Calculated properties

compound & symmetry & functional & mean atomic volume [Å³ per atom] \\
\hline
tetragonal Ba2MnO6Ta & P4_2/mmc & DFT-r2SCAN & 13.4 \\
orthorhombic AgGaO2Sn & I2_12_12_1 & r2SCAN+rVV10 & 14.9 \\
hexagonal LiPtSb & P6_3/mmc & DFT (LDA) & 16.9 \\
Ba2InF7 & P21/c & DFT-r2SCAN & 16.1 \\
triclinic HfO6RuZn & P-1 & DFT-r2SCAN & 11.2 \\
Co5Ga6 & Immm & DFT-r2SCAN & 12.4 \\
Ru7C & P-3m1 & DFT-r2SCAN & 12.6 \\
tetragonal O4P4Te2 & I-4 & r2SCAN+rVV10 & 22.0 \\